DFT results

PBEsol on HSE06 geometries gives ruthenium replacing aluminum (Ru_Al) in wurtzite AlN (charge +2, spin 1/2, about Cs symmetry, nucleus: Al with 4 N at 1.85 to 2.01 Å, 3.03 Å from the atom with the most spin) a ²⁷Al nuclear quadrupole coupling constant (NQCC) of 12.5 MHz and a spin-up minus spin-down electron count in the atom's Voronoi cell of 0.014 electrons.